DFT results

formula  symmetry  functional  elastic tensor component C44 [GPa]  elastic tensor component C55 [GPa]  elastic tensor component C66 [GPa]
SnRb2O2  P2_12_12_1  r²SCAN  12.5  9.6  18.5